First-principles data

* cyclo[CCH(O)CH2CH2CCHCH2CH2]_ad + O_ad → cyclo[CCH(O)CH2CH2CCHCHCH2]_ad + OH_ad on the (100) surface of Rh: rev-vdW-DF2 (remark: this method missed its lab check; a lower path, on which other bonds change too, may exist) activation energy Ea (reference: reactants adsorbed separately) 1.42 eV
* reaction Mo((CH3)3CN)2Cl2* + H* → Mo((CH3)3CN)2Cl* + HCl* on Mo(110) precovered with 11.4 H per nm², surface cell area 1.75 nm²: rev-vdW-DF2 (remark: this method missed its lab check on clean surfaces' barriers; only an estimate, as no saddle converged) activation energy Ea (reference: reactants adsorbed separately) 2.75 eV
* reaction WH2Cp2* + H* → WHCp2* + H2* on W(110): r2SCAN+rVV10//rev-vdW-DF2 (remark: the same calculation in rev-vdW-DF2 missed its lab check; an adsorbate's ring lies on the surface, and has nearly left its metal; the barrier may be far too high, as the path may not begin at the reactant's lowest pose) activation energy Ea (reference: reactants adsorbed separately) 1.97 eV
* reaction Ru(CH2CHCHCH2)(PhEt)* + O* → Ru(cyclo[C(CHCH3)CHCHCHCHCH])(CH2CHCHCH2)* + OH* on Ru(0001) precovered with 5.0 O per nm², 1.59 nm² cell, PhEt: ethylbenzene: r2SCAN+rVV10//rev-vdW-DF2 (remark: the same calculation in rev-vdW-DF2 missed its lab check on clean surfaces' barriers; a pose with a barely broken bond is lower; an adsorbed state may be short-lived) activation energy Ea (reference: reactants adsorbed separately) 1.11 eV
* reaction Mo((CH3)3CN)2(N(CH3)2)2* + H* → Mo((CH3)3CN)2(N(CH3)2)* + HN(CH3)2* on Mo/Si-terminated tetragonal MoSi2(110): r2SCAN+rVV10//rev-vdW-DF2 (remark: the same calculation in rev-vdW-DF2 missed its lab check) activation energy Ea (reference: reactants adsorbed separately) 1.04 eV
* surface reaction Ir(CH2CHCH2)(CO)3(ads) + O(ads) → Ir(CH2CHCH)(CO)3(ads) + OH(ads) on Ir(211) bearing 7.7 preadsorbed O per nm², surface cell area 1.82 nm²: optB88-vdW//rev-vdW-DF2 (remark: the same calculation in rev-vdW-DF2 missed its lab check on clean surfaces' barriers; an adsorbed state may be short-lived; it may split as it lands; only an estimate, as no saddle converged) activation energy Ea (reference: reactants adsorbed separately) 1.14 eV
* the reaction Al(CH3)2ClF* + ZrF3* → Zr(CH3)F3* + Al(CH3)ClF* on Al-terminated D023-ZrAl3(110): RPBE//rev-vdW-DF2 (remark: the saddle is only one stage's, and another may be higher; the barrier may be too low, as DFT didn't follow the whole path; DFT didn't follow the whole path) activation energy Ea (reference: reactants adsorbed separately) 1.18 eV
* surface step Pt(CH2CHCH2)2* + O* → Pt(CH2CHCH2)(CH2CHCH)* + OH* on the (111) face of platinum: optB88-vdW//rev-vdW-DF2 (remark: the same calculation in rev-vdW-DF2 missed its lab check) activation energy Ea (reference: reactants adsorbed separately) 1.33 eV